First-principles data

DFT (PBEsol) predicts that cubic Li-Cu compound LiCu<sub>3</sub> (space group Pm-3m) has a bulk modulus B of 108 GPa.

SevenNet-0 (machine-learned potential) gives MgCdHg2Se4 (space group I-42m) (+3% biaxial strain in the (110) plane, other dimensions held) an energy relative to the unstrained structure of 15.34 meV/atom and a half-trace of the in-plane stress tensor (compression negative) of 2.602 GPa.

SevenNet-0 (machine-learned potential) gives orthorhombic cadmium strontium iridium oxide (CdSr<sub>2</sub>IrO<sub>5</sub>) (space group Immm) a volume per atom of 15.0 Å^3/atom.

PET-OMat-S (machine-learned potential) predicts that MgPtNiIn (space group F-43m) (at 6 GPa) has a volume per atom of 15.3 Å^3/atom.

HSE06 hybrid DFT gives monoclinic KCsI<sub>2</sub>O<sub>6</sub> (space group Pm) a strong optical absorption onset E<sub>onset</sub> at 10 μm⁻¹ of 4.814 eV, an optical reflectivity at a wavelength of 589 nm of 8.221 %, a n(589 nm) of 1.804, an extinction coefficient at 589 nm of 0.000, a n(193 nm) of 1.960 and an extinction coefficient at 193 nm of 0.635.

r2SCAN meta-GGA predicts that tetragonal lead zinc sulfide (PbZnS<sub>2</sub>) (space group I-42d) has a volume per atom of 23.7 Å^3/atom.

HSE06 hybrid DFT predicts that V2WMn2 (space group R-3m) (remark: doubtful: a missing or small moment may come from starting with too little spin, or none) has a N(E) within ~0.2 eV of E<sub>F</sub> of 0.537 states/eV per atom.

AM05 gives tetragonal molybdenum vanadium nitride (Mo<sub>4</sub>VN<sub>4</sub>) (space group I4/m) a N(E) within ~0.2 eV of E<sub>F</sub> of 0.443 states/eV per atom.

HSE06 hybrid DFT gives trigonal W<sub>4</sub>Nb<sub>2</sub>C<sub>3</sub>N<sub>3</sub> (space group P3m1) a volume per atom of 10.4 Å^3/atom.

r²SCAN+D3(BJ) gives monoclinic zirconium titanium vanadium sulfide (ZrTiVS<sub>6</sub>) (space group Cm) (on the lattice of ZrTiVSe6) a mean distance to the closest neighbouring atom of 2.403 angstrom and a mean distance d<sub>avg</sub> of the 3 nearest atoms from the S site of 2.482 angstrom.

HSE06+D3(BJ) predicts that orthorhombic molybdenum(VI) fluoride has a calculated E<sub>g</sub> (direct) of 5.788 eV.

HSE06 hybrid DFT predicts that La4AsP2Se (space group P2/m) (remark: without LO-TO splitting) has a top zone-centre optical mode of 263 cm-1.